Calculated properties

Formula; System; Functional; Remark; Transition-state energy relative to the gas-phase reactant [eV]
the reaction SiH2Cl2* → SiH2Cl* + Cl* on Ni/Si-terminated NiSi(111) precovered with 1.9 Me-amd per nm²; 1.54 nm² cell, Me-amd: N,N'-dimethylacetamidinate; optB88-vdW//rev-vdW-DF2; "the same calculation in rev-vdW-DF2 missed its lab check on clean surfaces' barriers; the search may have missed a lower arrangement of the layer; getting through the layer probably has a higher barrier; an earlier saddle may be higher; the top lies below the separated reactants or products"; -0.74
reaction MoCp2Cl2* → MoCp2Cl* + Cl* on Mo(110) precovered with 11.4 Si per nm²; slab area 1.75 × 10⁻¹⁴ cm² per cell; r2SCAN+rVV10//rev-vdW-DF2; the same calculation in rev-vdW-DF2 missed its lab check on clean surfaces' barriers; -1.18
reaction AlH3(N(CH3)3)* → AlH2(N(CH3)3)* + H* on Rh(111) precovered with 1.3 hfac per nm²; 1.57 nm² cell, hfac: hexafluoroacetylacetonate; r2SCAN+rVV10//rev-vdW-DF2; "the same calculation in rev-vdW-DF2 missed its lab check on clean surfaces' barriers; the slab's lower magnetic state isn't used"; -5.13
surface reaction H2O2(ads) → 2 OH(ads) on Ir(111) with CO preadsorbed at a coverage of 7.8 nm⁻²; slab area 1.03 × 10⁻¹⁴ cm² per cell; optB88-vdW//rev-vdW-DF2; "the same calculation in rev-vdW-DF2 missed its lab check on clean surfaces' barriers; the layer rearranges into a higher form than its reference, and a lower one may exist; any barrier to entering the layer is left out"; -0.35
the reaction HCOOH* → HCO* + OH* on Ru(0001) precovered with 4.9 C2H5 per nm²; 1.02 nm² cell; r2SCAN+rVV10//rev-vdW-DF2; "the same calculation in rev-vdW-DF2 missed its lab check on clean surfaces' barriers; the layer has a lower arrangement that the search missed; the search may have missed a lower arrangement of the layer; any barrier to entering the layer is left out"; -0.63
reaction Al(EtCp)I2* → AlI2* + (EtCp)* on Al-terminated Ni2Al3(10-11); -; optB88-vdW//rev-vdW-DF2; the same calculation in rev-vdW-DF2 missed its lab check; -2.41
elementary step SiCl4* → SiCl3* + Cl* on the Si termination of tetragonal WSi2(112) at 7.2 nm⁻² N precoverage; slab area 1.24 × 10⁻¹⁴ cm² per cell; optB88-vdW//rev-vdW-DF2; "the same calculation in rev-vdW-DF2 missed its lab check on clean surfaces' barriers; the barrier may be too high, as the path starts above the reactants' lowest state; the saddle has no imaginary mode on a rigid slab; the surface itself rearranges; the layer rearranges into a higher form than its reference, and a lower one may exist"; 0.62
H transfer to the surface (SiH3CH3* → SiH2CH3* + H*) on the Si-terminated TaSi2(10-12) slab with a preadsorbed F layer of 15.7 atoms nm⁻²; slab area 1.53 × 10⁻¹⁴ cm² per cell; r2SCAN+rVV10//rev-vdW-DF2; "the same calculation in rev-vdW-DF2 missed its lab check on clean surfaces' barriers; the layer has a lower arrangement that the search missed; the surface itself rearranges; counts from the reactant's rearranged layer; the search may have missed a lower arrangement of the layer; may include a further rebuilding of the surface; any barrier to entering the layer is left out"; -0.02
bond cleavage in Si3H8* giving SiH3SiHSiH3* + H* on Si-terminated C54-TiSi2(111) after preadsorption of 5.9 I atoms nm⁻²; slab area 1.36 × 10⁻¹⁴ cm² per cell; rev-vdW-DF2; "this method missed its lab check on clean surfaces' barriers; the layer has a lower arrangement that the search missed"; 0.66
Si2Cl6* → 2 SiCl3* over Cl-covered, Si-terminated NbSi2(10-12) at an Cl density of 7.8 nm⁻²; slab area 1.53 × 10⁻¹⁴ cm² per cell; RPBE//rev-vdW-DF2; "the surface itself rearranges; counts from the reactant's rearranged layer; the top may be too high, as its layer is in a higher form than the reactant's; only an estimate, as no saddle converged"; 6.05
reaction Cu(hfac)(vtms)* → Cu(CF3C(O)CC(CF3)O)(vtms)* + H* on Al-terminated θ-CuAl2(001) precovered with 5.5 C2H5 per nm²; 1.83 nm² cell, hfac: hexafluoroacetylacetonate, vtms: vinyltrimethylsilane, SiC5H12; rev-vdW-DF2; "this method missed its lab check on clean surfaces' barriers; the surface itself rearranges; the layer rearranges into a higher form than its reference, and a lower one may exist; any barrier to entering the layer is left out"; 2.33
elementary step TaF5* → TaF4* + F* on Al3Ta(110) (Al termination) with CH3CH(CH2)CH3 pre-adsorbed at 3.6 per nm²; slab area 1.4 × 10⁻¹⁴ cm² per cell; rev-vdW-DF2; "this method missed its lab check on clean surfaces' barriers; the layer rearranges into a higher form than its reference, and a lower one may exist; any barrier to entering the layer is left out"; -1.07
reaction SiCl4* → SiCl3* + Cl* on Ni-terminated δ-Ni2Si(100) (axes b < a < c) precovered with 5.7 CO per nm²; slab area 1.05 × 10⁻¹⁴ cm² per cell; RPBE//rev-vdW-DF2; "the layer rearranges into a higher form than its reference, and a lower one may exist; any barrier to entering the layer is left out"; 1.60
SiCl4* dissociation to SiCl3* and Cl* on the Co/Si-terminated CoSi(100) surface with 13.7 preadsorbed Si atoms per nm²; slab area 1.17 × 10⁻¹⁴ cm² per cell; RPBE//rev-vdW-DF2; the saddle is mainly another motion than the bond's breaking; 1.16